With r2SCAN, we obtain for double perovskite RhMgLa2O6 a phonon contribution to the Helmholtz free energy (T = 50 K) of 59 meV atom⁻¹, a phonon contribution to the Helmholtz free energy (T = 100 K) of 58 meV atom⁻¹, a phonon contribution to the Helmholtz free energy (T = 200 K) of 48 meV atom⁻¹, a phonon contribution to the Helmholtz free energy (T = 298 K) of 30 meV atom⁻¹, a phonon contribution to the Helmholtz free energy (T = 600 K) of -63 meV atom⁻¹ and a phonon contribution to the Helmholtz free energy (T = 1000 K) of -242 meV atom⁻¹.

Calculations on Mo2Ca3Si3O12 (No. 230) with r2SCAN+U yield a phonon contribution to the Helmholtz free energy (T = 50 K) of 81 meV atom⁻¹, a phonon contribution to the Helmholtz free energy (T = 100 K) of 81 meV atom⁻¹, a phonon contribution to the Helmholtz free energy (T = 200 K) of 74 meV atom⁻¹, a phonon contribution to the Helmholtz free energy (T = 298 K) of 61 meV atom⁻¹, a phonon contribution to the Helmholtz free energy (T = 600 K) of -11 meV atom⁻¹ and a phonon contribution to the Helmholtz free energy (T = 1000 K) of -160 meV atom⁻¹.

Calculations on GdScO3 (Pnma) with r2SCAN yield a phonon contribution to the Helmholtz free energy (T = 50 K) of 60 meV atom⁻¹, a phonon contribution to the Helmholtz free energy (T = 100 K) of 59 meV atom⁻¹, a phonon contribution to the Helmholtz free energy (T = 200 K) of 49 meV atom⁻¹, a phonon contribution to the Helmholtz free energy (T = 298 K) of 31 meV atom⁻¹, a phonon contribution to the Helmholtz free energy (T = 600 K) of -60 meV atom⁻¹ and a phonon contribution to the Helmholtz free energy (T = 1000 K) of -236 meV atom⁻¹.

With r2SCAN, we obtain for BiIrS (P213) a phonon contribution to the Helmholtz free energy (T = 50 K) of 34 meV atom⁻¹, a phonon contribution to the Helmholtz free energy (T = 100 K) of 30 meV atom⁻¹, a phonon contribution to the Helmholtz free energy (T = 200 K) of 13 meV atom⁻¹, a phonon contribution to the Helmholtz free energy (T = 298 K) of -16 meV atom⁻¹, a phonon contribution to the Helmholtz free energy (T = 600 K) of -145 meV atom⁻¹ and a phonon contribution to the Helmholtz free energy (T = 1000 K) of -375 meV atom⁻¹.

Calculations on MgIr2O6 (P42/mnm) with r2SCAN yield a phonon contribution to the Helmholtz free energy (T = 50 K) of 78 meV atom⁻¹, a phonon contribution to the Helmholtz free energy (T = 100 K) of 77 meV atom⁻¹, a phonon contribution to the Helmholtz free energy (T = 200 K) of 70 meV atom⁻¹, a phonon contribution to the Helmholtz free energy (T = 298 K) of 58 meV atom⁻¹, a phonon contribution to the Helmholtz free energy (T = 600 K) of -14 meV atom⁻¹ and a phonon contribution to the Helmholtz free energy (T = 1000 K) of -164 meV atom⁻¹.

Calculations on EuLiPS4 (No. 142) with r2SCAN yield a phonon contribution to the Helmholtz free energy (T = 50 K) of 46 meV atom⁻¹, a phonon contribution to the Helmholtz free energy (T = 100 K) of 42 meV atom⁻¹, a phonon contribution to the Helmholtz free energy (T = 200 K) of 26 meV atom⁻¹, a phonon contribution to the Helmholtz free energy (T = 298 K) of 1 meV atom⁻¹, a phonon contribution to the Helmholtz free energy (T = 600 K) of -117 meV atom⁻¹ and a phonon contribution to the Helmholtz free energy (T = 1000 K) of -330 meV atom⁻¹.

Calculations on β-Ga2O3 (No. 12) with r2SCAN yield a phonon contribution to the Helmholtz free energy (T = 50 K) of 73 meV atom⁻¹, a phonon contribution to the Helmholtz free energy (T = 100 K) of 72 meV atom⁻¹, a phonon contribution to the Helmholtz free energy (T = 200 K) of 65 meV atom⁻¹, a phonon contribution to the Helmholtz free energy (T = 298 K) of 51 meV atom⁻¹, a phonon contribution to the Helmholtz free energy (T = 600 K) of -27 meV atom⁻¹ and a phonon contribution to the Helmholtz free energy (T = 1000 K) of -185 meV atom⁻¹.

Calculations on calcium-ferrite-type Ga2CaO4 (No. 62) with r2SCAN yield a phonon contribution to the Helmholtz free energy (T = 50 K) of 67 meV atom⁻¹, a phonon contribution to the Helmholtz free energy (T = 100 K) of 66 meV atom⁻¹, a phonon contribution to the Helmholtz free energy (T = 200 K) of 59 meV atom⁻¹, a phonon contribution to the Helmholtz free energy (T = 298 K) of 45 meV atom⁻¹, a phonon contribution to the Helmholtz free energy (T = 600 K) of -34 meV atom⁻¹ and a phonon contribution to the Helmholtz free energy (T = 1000 K) of -194 meV atom⁻¹.